First-principles data

With r2SCAN, we obtain for the (001) surface of WMo2Ni3Pd3 [Pmmn] (no spin) a specific surface energy of 2.11 J/m².
Calculations on the (132) surface plane of CuAg₂SeBr₂ [Imm2] with r2SCAN yield a specific surface energy of 0.18 J/m².
With r2SCAN, we obtain for the (-111) surface of Hf3ZrO8 [P1] a specific surface energy of 1.43 J/m².
With r2SCAN, we obtain for the (100) surface plane of Na₃LaO₆ [P2₁3] a specific surface energy of 0.51 J/m².
With r2SCAN, we obtain for the (10-14) surface of CoAlO3 [R-3] (no spin) a specific surface energy of 2.46 J/m².
Calculations on the (001) surface plane of Y₄Ca₅Ge₁₀ [Pm] (same facet, different termination) with r2SCAN yield a specific surface energy of 0.53 J/m².
Calculations on the (010) surface plane of ordered LiMg₀.₃Zn₀.₇N [Pmn2₁] with r2SCAN yield a specific surface energy of 1.20 J/m².
Calculations on the (0001) surface plane of PtMnGe [P6̄2m] with r2SCAN yield a specific surface energy of 1.28 J/m².
With r2SCAN, we obtain for the (001) surface plane of Cd₃Ba₂O₅ [C2/m] a specific surface energy of 0.81 J/m².
With r2SCAN, we obtain for the (210) surface of Ni2SiO4 [Fd-3m] (remark: may be polar) a specific surface energy of 1.78 J/m².
With r²SCAN+rVV10, we obtain for the (001) surface of Hg3ZnTe4 [I-42m] a specific surface energy of 0.26 J/m².
With r2SCAN, we obtain for the (100) surface plane of MoTi₃N₄ [Pm3̄m] a specific surface energy of 1.34 J/m².
Calculations on the (201) surface of RaCu2ThS4 [Cm] with r2SCAN (remark: may be polar) yield a specific surface energy of 0.54 J/m².
Calculations on the (100) surface plane of Ru₂Tm₃Pr₂ [C2/c] with r2SCAN yield a specific surface energy of 1.03 J/m².
Calculations on the (101̄) surface plane of Hg₁₀GeTcSe₄S₈ [P1] with r²SCAN+rVV10 yield a specific surface energy of 0.29 J/m².
With r2SCAN, we obtain for the (110) surface plane of Ti₂BN [I4₁/amd] a specific surface energy of 2.09 J/m².